| Crystal | Symmetry | Case | Functional | Remark | Surface energy [J/m^2] |
|---|---|---|---|---|---|
| NaHClBr | Cm, no. 8 | (010) surface plane, 8.8 Å film | PBEsol+D3(BJ) | doubtful: it includes the strain energy of another functional's geometry | 0.3 |
| NiSnSb | Pmn21 | (010) surface, 10.9 Å film | LDA | doubtful: it includes the strain energy of another functional's geometry | 1.5 |
| NaNpCO5 | Pmn21 | (100) surface, 4.9 Å film | r²SCAN | doubtful: it includes the strain energy of another functional's geometry | 0.8 |
| RuFe2Al3 | P4/mmm | (110) surface, 6.2 Å film | r²SCAN | doubtful: it includes the strain energy of another functional's geometry | 1.9 |